DFT results

Co2 Ge2 Sn1 (P-3m1) by MS-B86bl => average volume per atom 15.1 Å3/atom
Cd3 In1 Pt4 (I4/mmm) by r2SCAN+SOC => DOS within ~0.2 eV of E_F 0.252 states/eV per atom
Ga2 Mg3 O6 (R3m), (0001)-plane biaxial strain: -2.4%, cell clamped out of plane by r2SCAN meta-GGA => strain energy 16.66 meV per atom, mean in-plane stress σ_∥ (positive = tensile) -10.68 GPa
Hf1 Ni1 Ti1 (Fmmm), at the lattice parameters of TiTaNi by HSE06 hybrid DFT => DOS within ~0.2 eV of E_F 0.596 states/eV per atom
C1 F1 O3 Rb1 Sr1 (P-6m2), at the lattice parameters of KSrCO3F by r2SCAN meta-GGA => average nearest-neighbor distance ⟨d_NN⟩ 1.831 Å, average distance from the Rb site to its 9 nearest neighbors 2.964 Å
Mn2 Ta3 Ti4 V1 (Amm2) by BLYP => DOS within ~0.4 eV of E_F 1.384 states/eV per atom
Bi1 Br3 (C2/m) by HSE06 hybrid DFT => theoretical lowest direct band-gap energy E_dir 3.451 eV
Al6 Lu1 Ti1 (P-6m2) by DFT (PBEsol) => ρ(300 K) 42.5 μΩ-cm
Ge2 Si1 (Pnnm) by DFT-LDA => DOS within ~0.2 eV of E_F 0.332 states/eV per atom
H1 Na3 Se1 (Pm-3m) by PET-OMAD-S (machine-learned potential) => average volume per atom 18.2 Å3/atom
O1 Sc2 Zr1 (Cmmm) by BEEF-vdW => average volume per atom 17.8 Å3/atom
As2 B2 Ba1 O7 (R32) by MACE-MPA-0+D3(BJ) (machine-learned potential) => average volume per atom 13.1 Å3/atom
Hf1 Nb2 Si2 Zr1 (I4mm) by SCAN => DOS within ~0.2 eV of E_F 0.466 states/eV per atom
Pb1 Se1 Sn2 Te3 Zn1 (Amm2) by r2SCAN+rVV10 (remark: doubtful: it includes the strain energy of another functional's geometry) => alloy formation enthalpy from the Amm2 parent compounds Pb3ZnSeTe3 and Sn3ZnSeTe3 -4.617 meV per atom
C3 In2 (C2/m) by DFT (PBEsol) => lowest q = 0 optical phonon frequency ν_opt (minus sign if imaginary) -53.72 cm^-1
HfZrN2O (I4mm), +0.5% uniaxial strain along [110] by r2SCAN meta-GGA => strain energy 0.301 meV per atom, uniaxial stress (tension positive) 1.214 GPa
Be1 Li2 Si1 Te4 (I-4) by r2SCAN meta-GGA => D_calc 4.228 g/cm3, average nearest-neighbor distance ⟨d_NN⟩ 2.544 Å, unit-cell edge length a 6.313 Å, c 11.07 Å, average distance from the Li site to its 4 nearest neighbors 2.774 Å
As2 Ba1 La1 Pd2 (P-3m1) by mBEEF => DOS within ~0.2 eV of E_F 0.257 states/eV per atom
Al1 Pd1 Te4 (C2/m) by OFR2 => DOS within ~0.2 eV of E_F 0.480 states/eV per atom
Pt (P63/mmc) by HSE06 hybrid DFT => DOS within ~0.2 eV of E_F 1.151 states/eV per atom, ⟨v_F⟩ 4.947 10⁵ m/s
Hf3 Nb1 Ni2 (Fmm2) by HSE06 hybrid DFT (remark: without LO-TO splitting) => maximum zone-center phonon frequency (no LO-TO splitting) 256 cm^-1
Ca1 H1 N1 Sr1 (R3m) by DFT (PBEsol) => lowest q = 0 optical phonon frequency ν_opt (minus sign if imaginary) 142.7 cm^-1, mean high-frequency relative permittivity 5.660, mean long-wavelength refractive index 2.379
Pt3 Ta1 (P4/mmm) by PET-MAD-S 1.6 (machine-learned potential) => lowest q = 0 optical phonon frequency ν_opt (minus sign if imaginary) 74.01 cm^-1
Bi4 Cl1 I3 Se4 (Cm) by r2SCAN+D3(BJ) => unit-cell edge length a 27.85 Å, cell length b 4.189 Å, c 7.229 Å, D_calc 6.393 g/cm3, average nearest-neighbor distance ⟨d_NN⟩ 2.950 Å, interaxial angle β in the conventional cell 105.0 degrees
Ag2 Sb2 Sn1 (R-3m) by PET-OMat-S (machine-learned potential) (remark: doubtful: it relaxed to a cell whose proportions differ from the given one's by over 8%; without LO-TO splitting) => maximum zone-center phonon frequency (no LO-TO splitting) 124 cm^-1
InGaAlAs3 (Cm) by r2SCAN meta-GGA => unit-cell edge length a 13.63 Å, cell length b 4.107 Å, c 5.820 Å, D_calc 4.918 g/cm3, average nearest-neighbor distance ⟨d_NN⟩ 2.481 Å, interaxial angle β in the conventional cell 115.2 degrees
MgCdZn2Te2Se2 (C2) by r2SCAN meta-GGA => D_calc 5.030 g/cm3, average nearest-neighbor distance ⟨d_NN⟩ 2.562 Å, unit-cell edge length a 13.68 Å, cell length b 6.045 Å, c 6.059 Å, interaxial angle β in the conventional cell 116.2 degrees
Co2 Mn1 Pb1 (Fm-3m) by r2SCAN meta-GGA => average volume per atom 14.0 Å3/atom
FeSi-type RuGe, -1% uniaxial deformation along [110] by DFT (PBEsol) => strain energy 1.097 meV per atom, uniaxial stress (tension positive) -2.512 GPa
cinnabar (HgS), biaxial ε_∥ = -0.8%, (11-20) plane by PET-MAD-S 1.6+D3(BJ) (machine-learned potential) => strain energy 0.536 meV per atom, mean in-plane stress σ_∥ (positive = tensile) -0.460 GPa
NiCo2Sn2 (P-6m2) by HSE12 (remark: not the ground state; doubtful) => average volume per atom 16.6 Å3/atom
Br3 Cl1 Rb4 (Pm-3m), +2.4% uniaxial deformation along [110] by PET-MAD-S 1.6+D3(BJ) (machine-learned potential) => average volume per atom 39.6 Å3/atom